| Compound | Symmetry | Case | Method | Result | measured |
|---|---|---|---|---|---|
| Rh₄S₃Sb₄Se | R3 | biaxial ε_∥ = -1.5%, (0001) plane | SCAN+rVV10 | theoretical lowest direct band-gap energy E_dir 1.276 eV | - |
| Pt₄S₁₀Sn | C2/m | at p = 1.5 GPa | rev-vdW-DF2 | theoretical lowest direct band-gap energy E_dir 0.684 eV | - |
| Al2TeS4 | C2/m | +1.5% shear strain between [010] and [100] | DSH | theoretical lowest direct band-gap energy E_dir 3.110 eV | - |
| Al₃Ga₄NP₆ | R3m | - | GW (G0W0 from HSE06) | theoretical lowest direct band-gap energy E_dir 1.540 eV | - |
| Se₄VY | I4₁/a | - | r²SCANh | theoretical lowest direct band-gap energy E_dir 0.923 eV | - |
| wurtzite CdSe | P6₃mc | uniaxial strain ε = +2.4% along [11̄00] | OFR2 | theoretical lowest direct band-gap energy E_dir 0.748 eV | unstrained CdSe (P63mc): band gap 1.8 eV (0 K) |
| C₄H₅N₃O₂ | P1 | uniaxially strained by +3% along [100], zero transverse strain | rMS-RPBEl | theoretical lowest direct band-gap energy E_dir 2.624 eV | - |
| CB4Cl6O | R3m | - | HSE06+D3 | theoretical lowest direct band-gap energy E_dir 5.495 eV; hole effective mass m_h* harmonically averaged over directions 4.349 m0 | - |
| C13H16Ru | P-1 | at 8 GPa | r²SCAN+D3(BJ) | theoretical lowest direct band-gap energy E_dir 3.410 eV | - |
| AlCsMgP₂ | C2/m | using the CsCdAlP₂ cell parameters | DFT-HSE06 | theoretical lowest direct band-gap energy E_dir 2.316 eV | - |
| C₁₄H₈Se₂ | P2₁/c | biaxial ε_∥ = -1%, (100) plane | HSE06+D3(BJ) | theoretical lowest direct band-gap energy E_dir 3.101 eV; hole effective mass m_h* harmonically averaged over directions 3.462 m0 | - |
| Li₂SeTe₃V₂ | P3m1 | at p = 4 GPa | r²SCAN50 | theoretical lowest direct band-gap energy E_dir 2.929 eV | - |
| C2H6Br5SeTa | Cmc21 | +0.8% biaxial strain in the (100) plane | HSE06+D3(BJ) | theoretical lowest direct band-gap energy E_dir 2.940 eV; hole effective mass m_h* harmonically averaged over directions 2.074 m0; E_strain 0.142 meV/atom; average in-plane normal stress (+ tensile, − compressive) 0.153 GPa | - |
| O₃SiZn | Amm2 | - | DFT-r2SCAN | theoretical lowest direct band-gap energy E_dir 3.490 eV | - |
| CSe₂ | Cmce | at p = 4.5 GPa | DD-r²SCANH | theoretical lowest direct band-gap energy E_dir 2.126 eV | - |
| ZrRuFeSi | F-43m | - | WC | theoretical lowest direct band-gap energy E_dir 0.285 eV | - |